{"compound": "Sc4InN5", "space_group": "R-3m", "system": "neutral N vacancy (site 3 of 3), 30-atom cell, from the pure elements", "method": "r2SCAN", "defect formation energy [eV]": 4.15}
{"compound": "MgScGaO4", "space_group": "Imma", "system": "neutral Mg vacancy, 28-atom cell, from the pure elements", "method": "PBEsol", "defect formation energy [eV]": 9.00}